At the HSE06 level, Li6BiSb [C2/m] (remark: doubtful: it includes the strain energy of another functional's geometry) shows a ΔEf of -0.68 eV atom⁻¹.